Computed values

Crystal & Symmetry & System & Theory & Remark & Result \\
\hline
reaction WCl₆(g) + 7 SiHCl₃(g) → WSi₂(s) + 5 SiCl₄(g) + 7 HCl(g) & - & - & RPBE//rev-vdW-DF2 & this method missed its lab check, putting depositions too far uphill & electronic contribution to the reaction energy 1.06 eV; ΔG at 200 °C with each gas at 1 bar -1.17 eV; ΔG at 300 °C with each gas at 1 bar -1.60 eV; ΔG at 400 °C with each gas at 1 bar -2.03 eV \\
zinc blende ZnO with Ca on 50% of the cation sites & - & stress-free, one quasi-random Zn24Ca24O48 cell & HSE06 on r2SCAN+rVV10 geometries & not checked against measurements & total energy relative to the wurtzite structure 73.6 meV per formula unit \\
clean (101̄0)-oriented slab of wurtzite ZnO & - & reaction Zn* + CH3OH(g) → Zn(OCH3)* + H* (on O) at a top Zn atom (originally bonded to 3 O), surface unit cell of 1.34 nm² & r2SCAN+rVV10 & not checked against measurements; a state may be metastable & reaction energy for uptake of the ligand -1.30 eV \\
B-Nb₂O₅ & - & Al(Nb), Δμ_i = 0 for all elements, relative to the elemental phases & r2SCAN with HSE06 band edges & not checked against measurements & ΔH_f (E_F = E_VBM + E_g/2) 2.79 eV; energetically most favorable charge state, Fermi level halfway between VBM and CBM -2 e \\
the reaction Al(hfac)I2* → AlI2* + hfac* on Al-terminated θ-CuAl2(001) & - & hfac: hexafluoroacetylacetonate & r2SCAN+rVV10//rev-vdW-DF2 & the same calculation in rev-vdW-DF2 missed its lab check; an adsorbate has partly split & forward activation barrier from the adsorbed reactant 0.83 eV \\
amorphous HfO₂ with a surface OH density of 6.7 nm⁻² & - & surface Hf atom (bonded to 6 O, and to N of the adsorbate; 1.4 Å below the adsorbate-free surface's top heavy atom) beside intact adsorbed Hf(NMe2)4, at a coverage of 0.84/nm² & PBEsol ΔSCF on r2SCAN+rVV10 geometries & its lab check passed, but had no case like this; one small patch, and a learned potential made the glass; at best metastable, as a reacted form is lower; a bond of the surface opens; less sure for a transition metal in a compound & Hf 4f7/2 CLS relative to the substrate component 0.48 eV \\
Rh & Fm3̄m & cleavage along a (111) plane doped with Be at Rh sites, beryllium sheet concentration 4.0/nm², equivalent to 1 in every 4 primitive planar cells, neutral supercell, split at an interlayer distance of 2.19 Å & PBEsol on rescaled r2SCAN geometries & not checked against measurements; may be of another magnetic state & change in the work of rigid separation from the pure host value, per beryllium atom 0.01 eV; critical stress σ_c for rigid cleavage, estimated at the r²SCAN peak-stress opening 36.8 GPa; relative change in peak traction compared with the pure crystal, estimated at the r2SCAN peak opening -2.8 % \\
delta-TiN & - & F(N)-V(N) complex, at the lowest point of the migration energy curve & DFT-PBEsol & a rival form or path lies close; not checked against measurements & minimum principal component of the elastic dipole tensor (positive = expansive) 5.8 eV; middle principal value of the elastic dipole tensor P_ij (positive = expands the crystal) 7.0 eV; largest principal value of the elastic dipole tensor (positive for lattice expansion) 8.2 eV \\
gas-phase ion-pair formation e⁻ + SiMe(OMe)2 → SiMe(OMe)⁺ + OCH3⁻ + e⁻ & - & - & ωB97M-V//ωB97X-D3(BJ) & not checked against measurements & thermodynamic threshold energy at 0 K 9.60 eV \\
OH-terminated amorphous SiO₂ (4.1 OH nm⁻²) & - & reaction O-[C3H9Si]* + Si2Cl6 → O-Si(SiCl3)Cl2* + [C3H9Si]Cl at a full inhibitor layer of (dimethylamino)trimethylsilane (bound by SiMe3(NMe2) + H* → SiC3H9* + C2H7N; 2.8 per nm²), surface cell area 1.45 nm², p = 10 Pa & transition-state theory on rev-vdW-DF2//r2SCAN+rVV10 & not checked against measurements; an unconfirmed saddle; one patch of a glass that a learned potential made; the slab has a lower form; with estimated vibrations & Arrhenius activation energy for reaction from the adsorbed state (400 °C) 2.13 eV; log k (base 10, k in s⁻¹) for the surface reaction from the adsorbed state at 400 °C -4.4; log10 of the backward rate constant (s⁻¹) at 400 °C 0.4; lg of the reactive collision probability at the surface at 400 °C -19.0 \\
post-reaction complex of the abstraction TiBr₄ + H → TiBr₃ + HBr in the gas phase & - & in the doublet electronic state & ωB97X-D3(BJ) & - & Ti–Br separation for the bond that undergoes scission in the reaction 2.63 angstrom; Ti-Br Mayer bond order (bond broken by the reaction) 0.46; distance between the H and Br atoms that become bonded in the reaction 1.43 angstrom; Mayer bond order of the H–Br bond formed in the reaction 0.92 \\
the gas-phase dissociative ionization e⁻ + Ni(CO)(PH3) → Ni(PH3) + CO⁺ + 2 e⁻ & - & - & CCSD(T)//ωB97X-D3(BJ) & not checked against measurements; some of this molecule's thresholds have a large triples correction & thermodynamic threshold energy at 0 K 16.25 eV \\
S-phase Al₂CuMg & - & (011) single crystal, transport along [100], fully diffuse surface scattering (p = 0) & r2SCAN + a Boltzmann size-effect model & not checked against measurements; its bulk resistivity comes from a calculation that missed its lab check & square-wire resistivity at 295 K and 5 nm linewidth 28.1 uOhm cm; square-wire resistivity at 295 K and 10 nm linewidth 16.9 uOhm cm; square-wire resistivity at 295 K and 20 nm linewidth 11.1 uOhm cm \\
gaseous Mg(OH)2⁻ & - & doublet, anion of: dihydroxomagnesium & ωB97X-D3(BJ) & - & zero point energy (ZPE) 0.661 eV; lowest harmonic wavenumber ν̃_min 156 cm^-1; harmonic wavenumber of the highest-frequency mode 3938 cm^-1 \\
hydroxylated hexagonal La2O3(0001), with 10.0 OH per nm² & - & reaction O-Hf(NMe2)3* + H2O → O-Hf(NMe2)2(OH)* + HNMe2 (co-reactant's ligand exchange; following O-H* + Hf(NMe2)4 → O-Hf(NMe2)3* + HNMe2; the grafted Hf is bonded to one O and two OH of the surface), 1.20 nm² cell & rev-vdW-DF2//r2SCAN+rVV10 & r2SCAN+rVV10 missed its lab check on barriers; a higher saddle may lie on the way; the saddle covers only a later part of the step & ΔE‡ (from the start of the path) 0.66 eV; E_TS − E(separated reactants) -0.67 eV; backward barrier from the adsorbed products -0.01 eV; overall reaction barrier, maximum energy rise from any state to a subsequent state, including product desorption 0.67 eV \\
splitting of the silicon–hydrogen bond of Si(SiH₃)(OH)₂–H (a cluster mimicking silicon) by HF dissolved in water & - & 3 additional explicit H₂O, etchant at 1 mol L⁻¹, associative reaction path & DLPNO-CCSD(T)/CBS//B3LYP-D4 plus ωB97M-V/SMD solvation & this method missed its lab check; the change with temperature is unreliable & log10(k_Eyring/s⁻¹) per bond at 80 °C with 1 mol/L etchant 0.7 \\
bare Mo(110) & - & N atom (bonded to 4 Mo of the surface) of reacted NF3 (split into N (on Mo) and 3 × F (on Mo)), coverage 0.89 per nm² & RPBE ΔSCF on r2SCAN+rVV10 geometries & not checked against measurements; other products may be lower & N 1s chemical shift from nitrogen bonded to 3 F in the free NF₃ molecule, vacuum-referenced by adding the adsorbate-free surface's work function -12.74 eV \\
polar orthorhombic Hf₀.₅Zr₀.₅O₂ (space group Pca2_1) with 12.5% of the cations replaced by Lu and 12.5% by Nb & - & stress-free, Hf₁₂Zr₁₂Lu₄Nb₄O₆₄ SQS supercell, one configuration & r2SCAN+rVV10 & - & ρ 8.241 g/cm3; effective frequency of the polar lattice vibrations 300 cm^-1 \\
the aqueous oxidation of the Ge-Si bond of Ge(OSiH3)2(SiH3)-SiH3 (a cluster model of SiGe under its native oxide) by HO2⁻ & - & 3 further explicit waters, etchant at 1 mol/L, multistep oxidation & ωB97M-V/SMD//B3LYP-D4 & this method missed its lab check & electronic energy ΔE of the prereaction complex referenced to the free reactants -45.4 kJ/mol; electronic energy of the Si–O bond-forming first transition state with respect to the separated reactants -44.6 kJ/mol; electronic energy of the first intermediate relative to the separated reactants (with the bond whole) -82.3 kJ/mol; electronic energy of the second intermediate relative to the separated reactants (with the bond broken and nothing in its place) -100.2 kJ/mol; electronic energy of the third transition state relative to the separated reactants (Ge-O forms, O-O breaks and H transfer) -60.0 kJ/mol; electronic energy of the product complex relative to the isolated reactants -542.8 kJ/mol \\
Ag_Ru in RuAl(100) (Al-terminated, site depth 4.3 Å) & - & - & BEEF-vdW on rescaled rev-vdW-DF2 geometries & the same calculation in rev-vdW-DF2 missed its lab check on pure metals & E_sub (Ag replacing Ru, solid Ag and Ru as references) 0.72 eV \\
Ag & Fm3̄m & freestanding nanowire (growth direction [110], diameter 0.55 nm), 4 atoms per unit cell & RPBE on rescaled r2SCAN geometries & this method missed its lab check on elements' work functions & work function Φ 4.20 eV \\
gaseous RuI4 & - & name: ruthenium tetraiodide & ωB97M-V//ωB97X-D3(BJ) & - & Ru 4d component of the MO emptied upon vertical ionization 52 %; I 5p component of the MO emptied upon vertical ionization 47 %; rms radius of the hole orbital for vertical ionization 2.1 angstrom \\
a stack of MoSe2, WSe2 and WSe2 (bottom to top) in AbA BcB CbC stacking & - & sites lettered from the bottom, anions in capitals, strained to a common lattice & HSE06 on r2SCAN+rVV10 geometries & not checked against measurements & layer 2 contribution to the CBM (layers counted from the bottom) 0.00 %; layer 3 contribution to the CBM (layers counted from the bottom) 0.00 % \\
tBuNH2 adsorbed on bare C54-TiSi2(001) & - & molecular adsorption, coverage 0.64 nm⁻² & rev-vdW-DF2 & the thin slab distorts; the surface is metastable, as it has a lower form & shortest adsorbate–surface N–Ti distance 2.29 angstrom \\